DFT results

At the vdW-DF2 level, a 2D form of CrBr3 shows a largest local spin magnetic moment μ_spin of 2.858 μB.
According to LDA, rutile-type VF2 has a largest local spin magnetic moment μ_spin of 3.046 μB.
At the rev-vdW-DF2 level, CrOCl [Pmmn, No. 59] shows a largest local spin magnetic moment μ_spin of 2.831 μB.
According to HSEsol, a 2D form of MnPtSeS3 has a largest local spin magnetic moment μ_spin of 3.505 μB.
At the r²SCAN+rVV10 level, a 2D form of ReAg2Cl6 [R-3, No. 148] (1 layer) shows a largest local spin magnetic moment μ_spin of 2.476 μB.
According to r²SCAN, a V_Ni[0] center (3-fold site) in Ni20B6Sn3 [Fm-3m, No. 225] (29-atom cell) has a largest local spin magnetic moment μ_spin of 0.000 μB.
According to GGA-PBE, B2 CoFe [Pm-3m, No. 221] has a largest local spin magnetic moment μ_spin of 2.763 μB. When it is measured, the ordered moment is 2.9 μB (for Fe).
At the GGA-PBE level, Ta3VZr4C4N4 [P3m1] (remark: doubtful) shows a largest local spin magnetic moment μ_spin of 0.414 μB.
According to GGA-PBEsol, Mg3CoSi2O8 [Pmc21, No. 26] has a largest local spin magnetic moment μ_spin of 2.592 μB.
At the GGA-PBE level, a Ta_Zr center in reidite (ZrSiO4) (1 in 4) (remark: doubtful) shows a largest local spin magnetic moment μ_spin of 0.735 μB.
According to LDA, a sheet of GeCr2SiSe6 [R3] (2 layers) has a largest local spin magnetic moment μ_spin of 2.821 μB.
According to GGA-PBEsol, Cd substituting for In (site 2 of 2) in In2GaAlO6 [R3] (1 in 8) has a largest local spin magnetic moment μ_spin of 0.093 μB.